compound	space group	system	method	remark	result
wurtzite AlN	P63mc	B on Al's site next to interstitial N, charge +2, spin 1/2, about Cs symmetry, nucleus: N with 1 N at 1.40 Å and 3 Al at 1.90 to 2.09 Å, 1.4 Å from the atom with the most spin	r2SCAN on HSE06 geometries	-	¹⁴N quadrupole coupling constant e²qQ/h 5.34 MHz; site spin magnetisation (Voronoi-cell integration) 0.138 electrons
In-Ga-O in the amorphous phase (In:Ga at. ratio 2:1)	-	O atom (bonded to 3 In at 2.04 to 2.31 Å), defect-free, quenched sample 3	HSE06 on r2SCAN geometries	such values missed their lab check; a learned potential made the glass	¹⁷O quadrupole coupling C_Q (eQV_zz/h) 5.82 MHz
amorphous In-Ga oxide (In:Ga = 1:5)	-	O atom (neighbours Ga at 1.81 Å (which has 4 O), Ga at 1.82 Å (4 O)), defect-free, quenched sample 8, 1 eV broadening, energy scale calibrated to ZnO's measured peak	LAK with a full core hole on r2SCAN geometries	such values missed their lab check; a learned potential made the glass	O K-edge absorption onset at a cross section of 0.25 Mb 531.57 eV; intensity-weighted mean energy of the O K-edge absorption (528–548 eV) 538.85 eV; energy of the 1st of 5 peaks in the oxygen K-edge X-ray absorption spectrum 534.1 eV; energy of the 2nd of 5 peaks in the O K-edge XANES 536.3 eV; position of the 3rd of 5 oxygen K-edge X-ray absorption peaks 538.2 eV; O K-edge XANES peak energy (peak 4 of 5) 541.4 eV
PtCl2(CO)2 adsorbed on Si-terminated PtSi(011) (axes b < a < c) precovered with 3.8 CH3 per nm²	-	1.58 nm² cell	rev-vdW-DF2	the layer rearranges into a higher form than its reference, and a lower one may exist; an adsorbed state may be short-lived; it may split as it lands	q_Bader(ads) -1.47 e; Δφ on adsorption 0.51 eV; highest harmonic vibrational frequency of the adsorbate 2047 cm-1